h-TbInO3 / DFT-HSE06 (remark: 4f levels left out) / theoretical smallest direct band-gap energy E_g,dir: 3.82 eV
rhombohedral Hf4N3 in #166 / DFT-r2SCAN / E_form: -1.69 eV/atom
tetragonal ZnInGaSe4 in #82 / r2SCANh / atomic volume: 26.0 Å^3/atom
orthorhombic Ba8Pt5 in #38 / DFT-r2SCAN / mean imaginary relative permittivity ε″ due to interband transitions in the 800–2500 nm range: 24.9 / average 700–1350 nm optical absorption per particle volume for a small spherical nanoparticle in water: 11.2 μm² per μm³ / average 400–700 nm optical absorption per particle volume for a small spherical nanoparticle in water: 19.2 μm² per μm³